formula & symmetry & case & theory & remark & wavenumber of the lowest-lying optical phonon at the Brillouin zone centre (negative if imaginary) [cm^-1] \\
\hline
ordered Ta$_{0.5}$Nb$_{0.5}$Ru$_3$ & P4/mmm & - & PET-MAD-S 1.6 (machine-learned potential) & - & 100.2 \\
CuAu-I ordered In$_{0.5}$Ga$_{0.5}$As & - & +1.5% biaxial strain in the (001) plane & revPBE & - & 61.80 \\
ordered AlP$_{0.5}$As$_{0.5}$ & R3m & - & PET-OMAD-S+D3(BJ) (machine-learned potential) & - & 76.46 \\
Sr$_2$PbZrO$_6$ & Fm$\bar{3}$m & at 2.5 GPa & r²SCAN & - & -192.8 \\
AuNbP$_2$ & R$\bar{3}$m & - & PET-MAD-S 1.6 (machine-learned potential) & doubtful: it relaxed to a cell whose proportions differ from the given one's by over 8% & -45.29 \\
K$_2$TaNbO$_6$ & P4/mmm & -2.4% uniaxial strain along [001] & PET-OMat-S (machine-learned potential) & - & -199.4 \\
HfMo3N4 & P2/m & - & MACE-MPA-0 (machine-learned potential) & - & -91.91 \\
HfTa$_2$NbC$_4$ & P2/m & - & PET-OMAD-S (machine-learned potential) & - & 98.09 \\